Calculated properties

r2SCAN molecular dynamics run on rearranged form of bare β-Si3N4(0001), recoil ejection of N from the surface, single trajectory, N bonded to 3 Si atoms of the slab and 0.46 Å lower than the highest atom, given 11.79 eV of kinetic energy along the outward normal, 1.50 nm² supercell, T = 0 K finished: force pulling the N back (at 67.49 fs) = 0.27 eV/Å